Simulation summary

Calculations on CsSbS2 (P21/c) (based on the r²SCAN-rVV10 crystal structure) with evGW0 yield a calculated smallest direct band-gap energy Eg,dir of 3.46 eV.

Calculations on LiCa3OsO6 (R-3c) with revPBE+D3 yield a formation enthalpy of -2.31 eV per atom.